[DFT-r2SCAN] monoclinic Ca1 F4 Mg1 (100) in P2_1/c: surface energy = 0.59 J/m2
[r2SCANh] triclinic Al7 As1 In1 La7 O24 in P1: density = 6.36 g/cm³, energy above competing phases = 83 meV/atom
[DFT-r2SCAN] Ni4GeB in C2/c: density = 8.57 g/cm³, energy above competing phases = 45 meV/atom, cohesive energy = 5.02 eV/atom, states at Fermi level = 0.53 per eV per atom
[DFT-PBEsol] tetragonal In5 La1 Pd1 in P4/mmm, point defect V_In⁰: change of the net moment by a vacancy = 0.00 μB
[DFT-r2SCAN] cubic perovskite SrFeO3 (211) in Pm-3m: work function = 5.27 eV
[DFT-r2SCAN] orthorhombic Al2 Ca3 N4 in P2_12_12_1: bulk modulus = 117 GPa
[DFT-r2SCAN] orthorhombic Ge1 Mn2 Pt5 in Cmmm: shear modulus = 73 GPa, Young's modulus = 197 GPa
[r2SCAN+rVV10] monoclinic Bi1 Gd3 O3 in C2/m: formation energy = -3.01 eV/atom
[DFT-r2SCAN] Zr2AlC MAX phase in P6_3/mmc, point defect B_i: binding energy of one added B atom = 0.51 eV, volume that one added B atom takes up = -6.0 Å³, change of the cell's net moment with one B atom added = 0.00 μB
[DFT-r2SCAN] triclinic Mo12 O48 Sc7 Ta1 in P1: volume = 18.2 Å³/atom
[OFR2] cubic P6 Pb2 Pd21 in Fm-3m: formation energy = -0.47 eV/atom
[DFT-r2SCAN] monoclinic Pd7 Te3 in C2/m: shear modulus = 24 GPa, Young's modulus = 66 GPa
[DFT-r2SCAN] tetragonal C1 N4 Sc5 in I4/m (remark: 100% if the elements aren't told apart): share of the equilibrium shape on its main form of face = 68 %
[DFT-r2SCAN] MnAl2 in Immm: mean energy of a set of vacancies = 1.77 eV
[DFT-PBEsol] FeB-type TiSi (210) in Pnma: surface energy = 1.78 J/m2
[DFT-r2SCAN] hexagonal C2 P1 Ti3 (20-21) in P6_3/mmc: surface energy = 2.05 J/m2
[G₀W₀@r2SCAN, before the exciton] SrAl2O4 in P21: computed band gap by G0W0, before the exciton = 7.33 eV
[DFT-r2SCAN] cubic Ga1 Ru16 Si15 in Fm-3m: volume = 12.4 Å³/atom
[r2SCAN+rVV10] SrAg2Se2 in P-3m1: computed band gap = 0.98 eV
[r2SCAN+U] trigonal Nb18 O36 Os1 Ti5 in P3: shear modulus = 76 GPa, Young's modulus = 197 GPa
[DFT-r2SCAN] Pt4AuZn in Cmmm: magnetic moment = 0.00 μB/atom
[DD-r2SCANH with spin-orbit coupling] monoclinic Al1 Ga2 Te3 in C2/m: excess of the least direct gap over the band gap by DD-r2SCANH = 0.03 eV
[DFT-r2SCAN] NaBi5O8 in P-1, (001) surface (remark: on (001), nearest to O): barrier to splitting gaseous H2 in r2SCAN = 0.588 eV, transition-state energy for splitting H2 in r2SCAN = 0.59 eV
[DFT-HSE06] monoclinic Ga2 O7 Sn2 in C2/c: formation energy = -1.68 eV/atom
[DFT-r2SCAN] hexagonal TaB2: magnetic moment = 0.00 μB/atom
[r2SCAN+rVV10] Cu2PdTe6 in P21/c, (010) surface: work function = 4.83 eV
[DFT-HSE06] rhombohedral Mg1 Mn1 O6 Ti2 in R3: magnetic moment = 0.00 μB/atom
[DFT-PBEsol] half-Heusler MgCuBi: magnetic moment = 0.00 μB/atom
[RPBE] Sc2Mn3Ir in C2/m, (001) surface, slab: large: adsorption energy of H by RPBE = -0.75 eV, adsorption energy of N by RPBE = -1.36 eV, adsorption energy of H less that of N by RPBE = 0.61 eV
[DFT-r2SCAN] Ga7OsTa8F48 in P1: density = 4.61 g/cm³, energy above competing phases = 135 meV/atom, cohesive energy = 5.06 eV/atom
[r2SCAN+rVV10] monoclinic Ca1 O3 Si1 in P2_1/c: shear modulus = 49 GPa, Young's modulus = 128 GPa
[DFT-r2SCAN] hexagonal Nd2 Ni12 P7 in P-6: formation energy = -0.78 eV/atom